Computed values

formula & system & method & vertical ionization energy [eV] & adiabatic ionization energy (AIE) [eV] \\
\hline
gaseous SiOFBr & name: bromofluorooxosilicon & ωB97M-V//ωB97X-D3(BJ) & 11.41 & 10.86 \\